Computed values

| crystal | space group | system | functional | remark | result |
|---|---|---|---|---|---|
| tetragonal Ti2Ag2Cu2InAl | No. 115 | - | r²SCAN | - | crystallographic density Dx 7.661 g/cm3; average nearest-neighbor distance 2.703 Å; lattice parameter a 4.440 Å; lattice parameter c 6.381 Å; average distance from the Ag site to its 13 nearest neighbors 2.879 Å |
| tetragonal LiCd2AlSe4 | No. 121 | - | HSE06 | without LO-TO splitting | highest-frequency Γ mode without LO–TO splitting 357 cm-1 |
| rhombohedral ZnHfO3 | No. 148 | - | SevenNet-0 (machine-learned potential) | without LO-TO splitting | highest-frequency Γ mode without LO–TO splitting 634 cm-1 |
| tetragonal Cs2TeI4Cl2 | No. 139 | - | PET-MAD-S 1.6 (machine-learned potential) | doubtful: the cell and its end members may not have kept one structure | ΔH_mix relative to Cs2TeI6 (Fm-3m) and Cs2TeCl6 (Fm-3m) 18.45 meV per atom |
| monoclinic BaSF | No. 12 | - | r²SCAN | without LO-TO splitting | highest-frequency Γ mode without LO–TO splitting 496 cm-1 |
| orthorhombic BaCu2O3 | No. 65 | - | r²SCAN | - | calculated bandgap 0.00 eV |
| rhombohedral Bi3InSe3Te3 | No. 160 | - | sX-LDA | - | calculated bandgap 0.67 eV |
| monoclinic CsRbH4N2 | No. 6 | - | GGA-PBEsol | - | frequency of the lowest Γ-point optical mode (negative values denote imaginary frequencies) 41.91 cm-1; ⟨ε∞⟩ 2.955; direction-averaged n(0) 1.719 |
| tetragonal Mg2SiTe4 | No. 121 | - | GGA-PBEsol | - | c44 14.45 GPa; ω_max(Γ) of the simulation cell 365.8 cm-1; Voigt-Reuss-Hill Poisson ratio ν_VRH 0.333; polycrystalline longitudinal elastic wave velocity vl 2.868 km/s; vt (polycrystal) 1.434 km/s; Debye temperature derived from elastic moduli 148.5 K |
| hexagonal GeSb4Te7 | P-3m1 | +2.4% uniaxial strain along [1-100] | r²SCAN+rVV10 | - | mean transverse normal strain -0.761 % |
| tetragonal ZrNbSn | No. 139 | +2% biaxial strain in the (110) plane | HSE06 | without LO-TO splitting | highest-frequency Γ mode without LO–TO splitting 233 cm-1 |
| trigonal Ta6CN2 | No. 149 | - | HSE12 | without LO-TO splitting | highest-frequency Γ mode without LO–TO splitting 711 cm-1 |
| cubic nickel trifluoride | No. 221 | - | r²SCAN+rVV10 | - | net spin moment 0.25 μB per atom |
| orthorhombic NbPd | No. 51 | - | LDA | - | enthalpy of formation -0.32 eV per atom |
| cubic TiCo2Sn | No. 225 | on the lattice of HfCo2Sn | MACE-MPA-0 (machine-learned potential) | without LO-TO splitting | highest-frequency Γ mode without LO–TO splitting 193 cm-1 |
| tetragonal MgRh2Al | No. 123 | - | GGA-PBEsol | - | enthalpy of formation -0.81 eV per atom |
| rhombohedral Sr3Zn3BiAs2H3 | No. 146 | - | LDA+U | - | average volume per atom 18.3 Å³/atom |
| Sn2AsS | R-3m | - | GGA-PBEsol | - | crystallographic density Dx 6.136 g/cm3; average nearest-neighbor distance 2.850 Å; lattice parameter a 4.023 Å; lattice parameter c 19.95 Å; average distance from the S site to its 6 nearest neighbors 2.870 Å |
| cubic platinum digermanide | No. 225 | - | WC | - | frequency of the lowest Γ-point optical mode (negative values denote imaginary frequencies) 163.1 cm-1 |
| orthorhombic Pd2Cd5Au | No. 65 | - | PET-OMat-S (machine-learned potential) | doubtful: it relaxed to a cell whose proportions differ from the given one's by over 8% | frequency of the lowest Γ-point optical mode (negative values denote imaginary frequencies) 40.70 cm-1 |
| hexagonal BaCuSn | No. 194 | - | MACE-MPA-0 (machine-learned potential) | - | modulus of rigidity (Hill average) 14.24 GPa; polycrystalline Young's modulus (Hill) 37.59 GPa; c11 55.88 GPa; c12 37.51 GPa; c13 19.67 GPa; c33 51.22 GPa |
| tetragonal NbNi2Si3 | No. 115 | - | r²SCAN+rVV10 | - | density of states N(E) averaged over approximately EF ± 0.2 eV 0.472 states/eV per atom |
| tetragonal MoMn2Pt | No. 123 | on the lattice of CrMn2Pt | TM | doubtful | net spin moment 0.93 μB per atom |
| trigonal Ba3Cu2Cd2As4 | No. 164 | - | GGA-PBEsol | - | frequency of the lowest Γ-point optical mode (negative values denote imaginary frequencies) 35.51 cm-1 |